DFT results

Formula  Space group  Case  Method  Remark  Migration barrier along c [eV]  Activation energy for diffusion along c (formation + migration), stoichiometric crystal at 300 °C [eV]
Ta2Si  I4/mcm  Si vacancy  RPBE  the same calculation in r2SCAN missed its lab check on diffusion in compounds  1.29  3.71